Calculated properties

RPBE on rescaled r2SCAN geometries gives a bromine interstitial in nickel monoaluminide [Pm3̄m, cubic] (Br₂ partial pressure of 1 bar, provided no compound precipitates) (remark: not checked against measurements; the small cell strains the interstitial, raising its energy) a log10 of the solubility in Br atoms per host atom (100 °C) of -102.9, a log10 of the solubility in Br atoms per host atom (400 °C) of -59.0 and a log10 of the solubility in Br atoms per host atom (800 °C) of -38.5.
RPBE//rev-vdW-DF2 predicts that SiH₂Cl* on Si-terminated Mo₅Si₃(110) (remark: the same calculation in rev-vdW-DF2 missed its lab check; some starts fell apart, so it may be short-lived) has a formation energy (against SiH4(g), HCl(g) and H2(g)) of -1.54 eV.
DD-r2SCAN + one-dimensional multiphonon theory with HSE06 coupling predicts that an oxygen interstitial paired with a vacancy in diamond cubic silicon [Fd3̄m, cubic] (N↑ − N↓ equivalent to 1 μB at q = +1 and 0 μB at q = 0) (remark: a lower electronic state was found; such values missed their lab check badly, and real capture can be far faster) has a direct multiphonon capture cross-section at 300 K (hole capture at charge 0) of 2.4e-16 cm².
LAK with a full core hole on r2SCAN geometries predicts that a hydroxyl's O at interstitial H (charge +1) in glassy InGaZnO₄ (remark: such values missed their lab check; a learned potential made the glass; some sites aren't minima in HSE06; some sites include a lasting rearrangement of the glass) has a scatter (1σ) of the shift of the centroid of the O K-edge absorption (over 61 sites) of 0.20 eV, a shift of the centroid of the O K-edge absorption (relative to the same atom without the defect, mean over the 4 sites where it's bonded to 1 Ga and 1 Zn) of 0.86 eV, a shift of the centroid of the O K-edge absorption (relative to the same atom without the defect, mean over the 7 sites where it's bonded to 1 Ga and 2 Zn) of 0.85 eV, a shift of the centroid of the O K-edge absorption (relative to the same atom without the defect, mean over the 6 sites where it's bonded to 2 In and 1 Ga) of 0.98 eV, a shift of the centroid of the O K-edge absorption (relative to the same atom without the defect, mean over the 4 sites where it's bonded to 2 In and 1 Zn) of 0.92 eV and a shift of the centroid of the O K-edge absorption (relative to the same atom without the defect, mean over the 3 sites where it's bonded to 3 In) of 0.88 eV.
HSE06 ΔSCF on r2SCAN geometries predicts that an oxygen-site vacancy in zircon-type ZrSiO₄ (charge 0, atom: Zr with 7 O at 2.11 to 2.28 Å, 2.3 Å from the defect) (remark: such values missed their lab check, which had only other elements) has a core-level Zr 3d binding-energy shift (relative to the perfect crystal) of -0.53 eV.
transition-state theory on optB88-vdW//r2SCAN+rVV10 predicts that the reaction Ru(acac)2(CO)2 → Ru(acac)2(CO)* + CO (Ru(acac)2(CO)2 = bis(acetylacetonato)dicarbonylruthenium) at a full inhibitor layer of acetic acid (bound by AcOH + OH* → C2H3O2* + H2O; 3.4 per nm²) on a-SiO₂ (4.1 OH/nm²) (supercell area 1.45 nm², p_gas = 10 Pa) (remark: not checked against measurements; one patch of a glass that a learned potential made; the separated products may be too high; the slab has a lower form; with estimated vibrations) has a Arrhenius activation energy of desorption of the gaseous product (250 °C) of 0.37 eV and a log10 of the rate constant of desorption of the gaseous product in s⁻¹ (250 °C) of 12.3.
r²SCAN gives O at the coincidence interface of Mo(110) with Ru(0001) (one solute atom per 1.05 nm², matched at 15:16 surface cells, rotated by 24.7°, Ru strained by 3% and 0.9%) (remark: this method missed its lab check; an idealized interface, with no sites tried inside the Ru) a Rice-Wang change in the work of separation per solute atom (negative if embrittling) (solute on the Ru fracture surface) of -1.93 eV and a change in the work of separation per area (solute on the Ru fracture surface) of -0.29 J/m².
transition-state theory on r2SCAN+rVV10 predicts that the reaction MoO2Cl2 → MoO2Cl* + Cl* at a full inhibitor layer of diethyl sulfide (bound by Et2S → C2H5S* + C2H5*; 2.6 per nm²), less one molecule per cell, on pristine Mo(110) (supercell area 1.54 nm², p_gas = 10 Pa) (remark: not checked against measurements; an upper limit; the reference layer relaxed to a lower form; with estimated vibrations) has a log10 of the reaction probability per collision (400 °C) of 0.0.
BEEF-vdW on rescaled rev-vdW-DF2 geometries predicts that subsurface interstitial C under the Si-terminated NbSi2(10-12) surface (1.0 C atoms/nm², most stable site 2.15 to 4.3 Å deep) (remark: the same calculation in rev-vdW-DF2 missed its lab check on pure metals) has an absorption energy (C taken from gaseous CH4 minus 2 H2, negative if exothermic) of 3.58 eV and an energy relative to C on the surface of 1.69 eV.
HSE gives Nd-doped wurtzite GaN with Nd on 4.17% of cation sites (fully relaxed Ga₄₆Nd₂N₄₈ supercell, one special quasi-random structure) (remark: not checked against measurements) a longitudinal sound speed along c at open circuit of 7.78 km/s.
HSE predicts that Naᵢ diffusion in HZO [Pc, monoclinic] (an ordered alloy, path: the lowest for long-range travel along one line, charge +1) (remark: a rival form or path lies close; not checked against measurements) has a lowest principal value of the saddle's elastic dipole less the ground state's orientation average (positive if it expands the crystal) of -7.0 eV, a middle principal value of the saddle's elastic dipole less the ground state's orientation average (positive if it expands the crystal) of 3.7 eV and a highest principal value of the saddle's elastic dipole less the ground state's orientation average (positive if it expands the crystal) of 21.0 eV.
ωB97M-V//PBE0-D3(BJ) gives gaseous IrI3 (remark: a ground state's spin is unsure) a ground-state spin multiplicity of 3.
transition-state theory on HSE06-D3(BJ)//r2SCAN+rVV10 with a ωB97M-V cluster correction gives the etch step (*Ge)2(*GeH)GeF + H2O(g) → (*Ge)(*GeH)GeF(OH) + *GeH (H2O breaking the Ge-Ge back bond) on dimerized Ge(100)-(2×1) with one terminal Ge-H bond per dimer atom (periodic slab with a lateral area of 1.28 nm²) (remark: r2SCAN+rVV10 missed its lab check on barriers) a log10 of the rate of crossing the barrier in s⁻¹ (from the gas at 1 Torr, per free site, 25 °C) of -19.9, a log10 of the rate of crossing the barrier in s⁻¹ (from the gas at 1 Torr, per free site, 250 °C) of -10.4, a log10 of the rate of crossing the barrier in s⁻¹ (from the gas at 1 Torr, per free site, 600 °C) of -5.2, a log10 of the rate constant of crossing the barrier in s⁻¹ (from the adsorbed state, 25 °C) of -17.2, a log10 of the rate constant of crossing the barrier in s⁻¹ (from the adsorbed state, 250 °C) of -5.1 and a log10 of the rate constant of crossing the barrier in s⁻¹ (from the adsorbed state, 600 °C) of 1.3.
a mean-field microkinetic model on rev-vdW-DF2 (worse than guessing on published processes) gives thermal (plasma-free) ALD of Rh on Rh(111), RhCl₃ + SiH₄ chemistry (doses: 10 Pa for 2 s then 100 Pa for 10 s, with 5 s purges) (remark: this model missed its lab check; some by-products' volatility is assumed; rests on which adsorbates are assumed to crowd each other; the film may be impure; by-products leave only because the model's crowding weakens their binding; near this end, growth may be false, as a reactant would probably just condense) a lowest temperature of the ALD window (scanned from 50 to 400 °C) of 300 °C and a highest temperature of the ALD window (scanned from 50 to 400 °C) of 325 °C.
RPBE//r2SCAN+rVV10 gives 4H-SiC(0001), with one H on each top Si atom, after adsorbing 3.1 HCl per nm² (lateral cell area of 0.98 nm²) (remark: a rebuilt layer, which a real surface needn't reach; on the hexagonally stacked one of this polytype's two terraces; r2SCAN+rVV10 missed its lab check on level shifts) a shift of the vacuum level from the unmodified surface (against the potential deep in the slab) of 0.38 eV.
r2SCAN+rVV10 predicts that HfO₂ (polar orthorhombic, No. 29) doped with In and Ta on 6.25% and 6.25% of the cation sites respectively (stress-free, one Hf₂₈In₂Ta₂O₆₄ SQS, monodomain, 1 = long axis, 3 = polarization direction with fluorite as the nonpolar reference) (remark: not checked against measurements) has an elastic constant C11 of 390 GPa, an elastic constant C22 of 411 GPa, an elastic constant C33 of 399 GPa, an elastic constant C23 of 135 GPa, an elastic constant C13 of 113 GPa and an elastic constant C12 of 153 GPa.